DFT results

- BaAl3Si3 [Pm-3n]: r2SCAN ρ 2.95 g cm⁻³, E_hull (compound itself excluded from the hull) 119 meV per atom, E_coh 3.98 eV/atom, DOS at E_F 0.15 per eV per atom
- MnF3 [R-3m]: r2SCAN+U ρ 2.72 g cm⁻³, E_hull (compound itself excluded from the hull) 168 meV per atom [expt.: MnF3 (triclinic, distorted rhombohedral, P-1): density 3.66 g/cm³ (powder, X-ray diffraction)]
- RhBe [Pm-3m, No. 221]: r2SCAN ρ 8.80 g cm⁻³, E_coh 5.25 eV/atom, DOS at E_F 0.616 per eV per atom [expt.: density 9.036 g/cm³ (X-ray density)]
- ordered Cs0.2Rb0.8I [Pmma, No. 51]: r2SCAN ρ 2.97 g cm⁻³, E_hull (compound itself excluded from the hull) 60 meV per atom, E_coh 2.67 eV/atom